DFT results

Within r²SCAN, NbTaRu2C3 [P-1] is found to have a N(E) within ~0.4 eV of EF of 0.374 states/eV per atom and an energy relative to the composition-weighted average of Ru2Ta2C3 and Ru2Nb2C3 in their C2/m forms of -0.479 meV/atom. Within GGA-PBEsol, In substituting for Ge in Zn2GeSiN4 [I-4] (1 in 4) is found to have a ΔE_sub of 3.04 eV. Within PET-MAD-S 1.6 (machine-learned potential), TaFr2OCl5 (100) [I4mm] (7.1 Å thick) is found to have a surface formation energy of 0.16 J/m². Within GGA-PBEsol, CuPtCo (110) [I4mm] (11.3 Å thick) is found to have an electron work function of 5.10 eV.